Cu4GaP10 (R3m), neutral copper-site vacancy (4-fold site), 30-site supercell | DFT-LDA | N(E) within ~0.4 eV of EF 0.428 states/eV per atom
LaCo4Ga (P-6m2), Cd substituting for Ga, 1 in 6 | DFT (PBEsol) | N(E) within ~0.4 eV of EF 1.200 states/eV per atom | spin polarisation near the Fermi level -56.33 % | total magnetization of the cell 24.72 Bohr magnetons | maximum atom-resolved spin moment 1.410 Bohr magnetons
Sr4CaB3N6 (Im-3m), substitutional phosphorus on the nitrogen site, 1 out of 12 | HSE06 hybrid DFT | N(E) within ~0.4 eV of EF 0.210 states/eV per atom
Y5ScSb6 (C2/m) | HSE12s | N(E) within ~0.4 eV of EF 0.097 states/eV per atom
Nb3Ge (Cmcm) | DFT-LDA | N(E) within ~0.4 eV of EF 0.700 states/eV per atom
L12 Fe3Ga (Pm-3m), substitutional vanadium on the iron site, 1 out of 24 | DFT (PBEsol) (remark: doubtful) | N(E) within ~0.4 eV of EF 0.678 states/eV per atom | spin polarisation near the Fermi level -23.05 % | total magnetization of the cell 49.52 Bohr magnetons | maximum atom-resolved spin moment 2.421 Bohr magnetons
HfNb5B4 (P4/m) | mBEEF | N(E) within ~0.4 eV of EF 0.394 states/eV per atom | enthalpy of mixing ΔH_mix from the P4/mbm end members Nb3B2 and Hf3B2 12.87 meV/atom
NbVMo3 (C2/c), substitutional tungsten on the molybdenum site (next to 7 Mo, 6 Nb and 1 V), 1 out of 18 | DFT (PBEsol) | N(E) within ~0.4 eV of EF 0.607 states/eV per atom
Ti2Se3 (P-31c), neutral titanium-site vacancy (site 1 of 3), 40-site supercell | DFT (PBEsol) | N(E) within ~0.4 eV of EF 0.569 states/eV per atom
D0c Pt3Al, substitutional palladium on the platinum site (site 1 of 2), 1 out of 24 | EV93 | N(E) within ~0.4 eV of EF 0.520 states/eV per atom
Nb3WMo2 (Imma) | HSE06 hybrid DFT | N(E) within ~0.4 eV of EF 0.594 states/eV per atom
ruthenium dioxide (Pa-3), substitutional bismuth on the ruthenium site, Bi doping level: 25% | WC | N(E) within ~0.4 eV of EF 0.595 states/eV per atom
Sr2Ga2Al (C2/m) | DFT (PBEsol) | N(E) within ~0.4 eV of EF 0.525 states/eV per atom
Ru4IrNiAl6 (P4mm), neutral aluminum-site vacancy (site 5 of 6), 48-site supercell | r2SCAN meta-GGA | N(E) within ~0.4 eV of EF 0.579 states/eV per atom
CaPt2AuO6 (C2/m) | HSE03 | N(E) within ~0.4 eV of EF 0.207 states/eV per atom
YTaN2 (R-3m), substitutional sulfur on the nitrogen site, 1 out of 14 | HISS | N(E) within ~0.4 eV of EF 0.230 states/eV per atom
PtAuAg2 (Pmm2), neutral silver-site vacancy (next to 6 Ag, 4 Au and 2 Pt), 32-site supercell | vdW-DF3-opt2 | N(E) within ~0.4 eV of EF 0.406 states/eV per atom
TaWV2S8 (P-6m2), neutral S vacancy (site 4 of 4), 36-atom cell | optPBE-vdW | N(E) within ~0.4 eV of EF 0.426 states/eV per atom | spin polarisation near the Fermi level -23.20 % | total magnetization of the cell 5.47 Bohr magnetons | maximum atom-resolved spin moment 0.883 Bohr magnetons
Ti2CuAl3 (P3m1), Au substituting for Cu, 1 in 4 | WC | N(E) within ~0.4 eV of EF 0.702 states/eV per atom
Ba4MgIn (P4/mmm) | BLYP | N(E) within ~0.4 eV of EF 0.912 states/eV per atom
Hf2Zr7 (P-62m), Nb substituting for Zr (11-fold site), 1 in 21 | optPBE-vdW | N(E) within ~0.4 eV of EF 1.218 states/eV per atom
Pt5ZnAs (P4/mmm), neutral antisite zinc on the arsenic sublattice, 28-site supercell | DFT (PBEsol) | N(E) within ~0.4 eV of EF 0.641 states/eV per atom
Hf2InN (P63/mmc) | DFT (PBEsol) | N(E) within ~0.4 eV of EF 0.342 states/eV per atom
Pt2Al (Fm-3m), Cu substituting for Pt, 1 in 16 | HSE06 hybrid DFT | N(E) within ~0.4 eV of EF 0.203 states/eV per atom